compound	symmetry	case	functional	remark	result
TaKF6	Fm-3m	lattice fixed to that of RbTaF6	PET-MAD-S 1.6 (machine-learned potential)	-	softest optical mode frequency at q = 0 (negative if unstable) 80.41 cm^-1
NbTaLa2Se8	C2	lattice fixed to that of Lu2TaNbSe8	PET-OMAD-S (machine-learned potential)	-	softest optical mode frequency at q = 0 (negative if unstable) 21.77 cm^-1
Ni3RuLu2	R-3m	-	DFT-PBEsol	-	softest optical mode frequency at q = 0 (negative if unstable) 99.99 cm^-1
stannite ZnCu2GeSe4	I-42m	under biaxial strain of -2% in the (001) plane	DFT-PBEsol	-	softest optical mode frequency at q = 0 (negative if unstable) 58.62 cm^-1
Sn9Si	R3m	biaxially strained by +3% in the (0001) plane, cell otherwise fixed	DFT-PBEsol	-	softest optical mode frequency at q = 0 (negative if unstable) 26.23 cm^-1
Cd3MgSTe3	R3m	-	DFT (r2SCAN)	-	softest optical mode frequency at q = 0 (negative if unstable) 23.71 cm^-1
TiSn2S2Se4	P-3m1	under biaxial strain of -1.5% in the (0001) plane	MACE-MPA-0+D3(BJ) (machine-learned potential)	-	softest optical mode frequency at q = 0 (negative if unstable) 19.33 cm^-1
Zn2Sn2S3Se	Cm	-	DFT (r2SCAN)	doubtful: it relaxed to a cell whose proportions differ from the given one's by over 8%	softest optical mode frequency at q = 0 (negative if unstable) 29.82 cm^-1; ε_∞ (isotropic average) 5.966; static refractive index n(0) averaged over directions 2.442
In4P2AsSb	P3m1	at 1 GPa	DFT (r2SCAN)	-	softest optical mode frequency at q = 0 (negative if unstable) 30.73 cm^-1
SnGe	Imm2	sheared by +3.38% between the [010] and [100] axes	DFT-PBEsol	-	softest optical mode frequency at q = 0 (negative if unstable) 31.55 cm^-1
GaBiO4	Cmmm	-	DFT-PBEsol	doubtful	softest optical mode frequency at q = 0 (negative if unstable) 88.61 cm^-1
FeAlSr6O2	Fm-3m	under uniaxial strain of -1.5% in the [111] direction, other dimensions fixed	DFT (r2SCAN)	doubtful	softest optical mode frequency at q = 0 (negative if unstable) -34.95 cm^-1
Al2GaInN4	I-42m	under biaxial strain of +2.4% in the (001) plane	DFT-PBEsol	-	softest optical mode frequency at q = 0 (negative if unstable) 169.8 cm^-1
TaKAs2	I-42d	-	DFT-PBEsol	-	softest optical mode frequency at q = 0 (negative if unstable) 15.11 cm^-1
Ti2Se3	R-3c	under biaxial strain of +0.5% in the (0001) plane	MACE-MPA-0 (machine-learned potential)	-	softest optical mode frequency at q = 0 (negative if unstable) 58.96 cm^-1
BeMgC4	Cmmm	-	DFT-PBEsol	-	softest optical mode frequency at q = 0 (negative if unstable) -373.0 cm^-1; ε_∞ (isotropic average) 5.286; static refractive index n(0) averaged over directions 2.299
MoVF6	R-3	-	hybrid DFT (HSE06)	-	softest optical mode frequency at q = 0 (negative if unstable) 101.7 cm^-1
Sn2Cu2Ca	C2/m	uniaxial strain ε = -0.5% along [001]	DFT (r2SCAN)	-	softest optical mode frequency at q = 0 (negative if unstable) 95.67 cm^-1
LaCoPoO6	P312	+4.5% biaxial strain in the (0001) plane, other dimensions held	DFT (r2SCAN)	-	softest optical mode frequency at q = 0 (negative if unstable) 91.30 cm^-1
tetragonal MoB	-	under biaxial strain of +1.6% in the (100) plane	DFT (r2SCAN)	-	softest optical mode frequency at q = 0 (negative if unstable) 153.1 cm^-1
Ge2SSe	I41/amd	-	DFT (r2SCAN)	-	softest optical mode frequency at q = 0 (negative if unstable) -140.3 cm^-1
W3NbC4	Amm2	-	PET-MAD-S 1.6 (machine-learned potential)	-	softest optical mode frequency at q = 0 (negative if unstable) 168.4 cm^-1
L21 InPd2Ti	-	-	hybrid DFT (HSE06)	-	softest optical mode frequency at q = 0 (negative if unstable) 76.45 cm^-1
In6PN4Sb	P3m1	-	PET-MAD-S 1.6 (machine-learned potential)	-	softest optical mode frequency at q = 0 (negative if unstable) 18.13 cm^-1
TaCs3SeTe3	R3m	-	DFT-PBEsol	-	softest optical mode frequency at q = 0 (negative if unstable) 28.48 cm^-1; ε_∞ (isotropic average) 4.556; static refractive index n(0) averaged over directions 2.135
AlY2Si2	Immm	under biaxial strain of +1% in the (001) plane	DFT-PBEsol	-	softest optical mode frequency at q = 0 (negative if unstable) 138.4 cm^-1
CoPt3	C2/m	-	DFT (r2SCAN)	-	softest optical mode frequency at q = 0 (negative if unstable) 86.87 cm^-1
AuPdSrSi2	I-4m2	uniaxial strain ε = -2.4% along [110]	DFT (r2SCAN)	-	softest optical mode frequency at q = 0 (negative if unstable) 56.78 cm^-1
GaInAuCa	C2/m	3 GPa	DFT-PBEsol	-	softest optical mode frequency at q = 0 (negative if unstable) 67.63 cm^-1
ZrTiSe4	P2/m	-3% uniaxial strain along [010], other dimensions held	HSE06+D3(BJ)	-	softest optical mode frequency at q = 0 (negative if unstable) -83.83 cm^-1
NbPd2	Immm	-	DFT (r2SCAN)	-	softest optical mode frequency at q = 0 (negative if unstable) 133.6 cm^-1
ZnPS3	C2/m	-	rVV10	-	softest optical mode frequency at q = 0 (negative if unstable) 38.15 cm^-1